Simulation summary

Q: What does r2SCAN meta-GGA give for BaBe2S3 [#63]?
A: The incompressibility is 45 GPa.

Q: What does r2SCAN meta-GGA give for Zr4O5N2 [P1]?
A: The incompressibility is 204 GPa.